Simulation summary

## ordered W0.5Mo0.5Si2 (#65), (010) surface, film 7.9 angstroms in thickness
DFT (LDA) results
remark: doubtful: it includes the strain energy of another functional's geometry
surface energy σ: 2.64 J/m^2